According to HSE06, Cd2GeHgS6Sr [Cc, No. 9] has a calculated lowest direct bandgap of 2.75 eV, a calculated band gap with SOC of 2.74 eV, a ρ_calc of 4.52 g/cm³ and an energy above the lowest-energy combination of other phases of 32 meV per atom.

According to HSE06, Ca2F6Pb [Pnma, No. 62] has a calculated lowest direct bandgap of 6.19 eV.

According to HSE06, As2CsNZr2 [I4/mmm, No. 139] has a calculated lowest direct bandgap of 0.32 eV and a calculated band gap with SOC of 0.19 eV.

At the r²SCAN+rVV10 level, Cd3Cl16Zn7 [P21/m, No. 11] shows a calculated lowest direct bandgap of 2.85 eV.